DFT results

harmonic transition-state theory on RPBE//rev-vdW-DF2 run on the reaction TiCpCl3* → Ti(cyclo[CCHCHCHCH])Cl3* + H* on Si-terminated C54-TiSi2(111) precovered with 8.8 Si per nm², 1.36 nm² cell (remark: the barrier may be far too high, as the top wasn't joined to the reactant; no saddle, as the path falls straight to the products; may be too fast, as any rise to the separated fragments isn't counted) finished: base-10 logarithm of the reactive sticking coefficient at 300 °C = -19.0
harmonic transition-state theory on rev-vdW-DF2 run on reaction Al(C2H5)3* → Al(C2H5)2* + C2H5* on Al-terminated Al3Ti(110) precovered with 2.9 N(CH3)2 per nm², surface cell area 1.4 nm² (remark: this method missed its lab check on clean surfaces' barriers; any barrier to entering the layer is left out; may be too fast, as any rise to the separated fragments isn't counted) finished: log10 of the reactive sticking coefficient at 300 °C, neglecting site blocking by the layer = -4.8
harmonic transition-state theory on RPBE//rev-vdW-DF2 run on CH3OH* → CH3O* + H* on Ir(211) at a MeCp precoverage of 1.6 nm⁻², surface cell area 1.82 nm² (remark: any barrier to entering the layer is left out) finished: log10 of the reactive sticking coefficient at 300 °C, neglecting site blocking by the layer = -5.8
harmonic transition-state theory on r2SCAN+rVV10//rev-vdW-DF2 run on splitting of surface-bound SiH2I2 into surface-bound SiH2I and I on the Ni/Si-terminated (111) face of NiSi already carrying 2.6 PF3 adsorbates per square nanometer, surface cell area 1.16 nm² (remark: the same calculation in rev-vdW-DF2 missed its lab check on clean surfaces' barriers; the layer rearranges into a higher form than its reference, and a lower one may exist; any barrier to entering the layer is left out) finished: log10 of the reactive sticking coefficient at 300 °C, neglecting site blocking by the layer = -5.2
harmonic transition-state theory on RPBE//rev-vdW-DF2 run on reaction Rh(EtCp)(CO)2* → Rh(cyclo[C(CHCH3)CHCHCHCH])(CO)2* + H* on Rh(111) precovered with 10.2 O per nm², surface cell area 1.57 nm² (remark: the barrier may be far too high, as the path may not begin at the reactant's lowest pose; may be too fast, as any rise to the separated fragments isn't counted) finished: log10 of the reactive sticking coefficient at 300 °C, neglecting site blocking by the layer = -22.9
harmonic transition-state theory on RPBE//rev-vdW-DF2 run on Al(CH3)2Cl* → Al(CH3)Cl* + CH3* step on Al-terminated Al3Ta(110) already holding 8.6 CH3* per nm², surface cell area 1.4 nm² (remark: the layer has a lower arrangement that the search missed; the layer rearranges into a higher form than its reference, and a lower one may exist; may be too fast, as any rise to the separated fragments isn't counted) finished: log10 of the reactive sticking coefficient at 300 °C, neglecting site blocking by the layer = -48.6
harmonic transition-state theory on rev-vdW-DF2 run on the reaction SiCl3OH* → SiCl3* + OH* on Si-terminated tetragonal WSi2(112) precovered with 12.9 O per nm², 1.24 nm² cell (remark: this method missed its lab check on clean surfaces' barriers; the surface itself rearranges; may include a further rebuilding of the surface; only an estimate, as no saddle converged) finished: log10 of the reactive sticking coefficient at 300 °C, neglecting site blocking by the layer = -11.5
harmonic transition-state theory on r2SCAN+rVV10//rev-vdW-DF2 run on reaction Ru(cod)(CO)3* → Ru(cod)(CO)2* + CO* on Ru(0001) precovered with 7.5 O per nm², 1.59 nm² cell, cod: 1,5-cyclooctadiene (remark: the same calculation in rev-vdW-DF2 missed its lab check on clean surfaces' barriers; the barrier may be far too high, as the path may not begin at the reactant's lowest pose; may be too fast, as any rise to the separated fragments isn't counted) finished: log10 of the reactive sticking coefficient at 300 °C, neglecting site blocking by the layer = 0.0
harmonic transition-state theory on RPBE//rev-vdW-DF2 run on surface reaction Mo(CH2CHCH2)4_ads → Mo(CH2CHCH2)3(CH2CHCH)_ads + H_ads on Mo(110) with 9.1 × 10¹⁴ cm⁻² of preadsorbed NH, surface cell area 1.75 nm² (remark: the layer has a lower arrangement that the search missed; the layer rearranges into a higher form than its reference, and a lower one may exist; a lower path may have been missed; any barrier to entering the layer is left out; may be too fast, as any rise to the separated fragments isn't counted) finished: log10 of the reactive sticking coefficient at 300 °C, neglecting site blocking by the layer = -20.5
harmonic transition-state theory on rev-vdW-DF2 run on the reaction Si3H8* → SiH3SiHSiH3* + H* on Si-terminated NiSi2(111) precovered with 15.6 Ni per nm², 1.15 nm² cell (remark: this method missed its lab check on clean surfaces' barriers; the barrier may be far too high, as the path may not begin at the reactant's lowest pose) finished: base-10 logarithm of the reactive sticking coefficient at 300 °C = 0.0
harmonic transition-state theory on r2SCAN+rVV10//rev-vdW-DF2 run on the reaction SiH2I2* → SiHI2* + H* on Si-terminated IrSi(011) (axes b < a < c) precovered with 5.1 F per nm², 1.57 nm² cell (remark: the same calculation in rev-vdW-DF2 missed its lab check on clean surfaces' barriers; any barrier to entering the layer is left out; the saddle is mainly another motion than the bond's breaking) finished: log10 of the reactive sticking coefficient at 300 °C, neglecting site blocking by the layer = 0.0
harmonic transition-state theory on optB88-vdW//rev-vdW-DF2 run on the reaction Co(CO)3(NO)* → Co(CO)2(NO)* + CO* on Co/Si-terminated CoSi(100) precovered with 3.4 CO per nm², 1.17 nm² cell (remark: the same calculation in rev-vdW-DF2 missed its lab check on clean surfaces' barriers; no saddle, as the path falls straight to the products; may be too fast, as any rise to the separated fragments isn't counted; further bonds break past the saddle) finished: log10 of the reactive sticking coefficient at 300 °C, neglecting site blocking by the layer = 0.0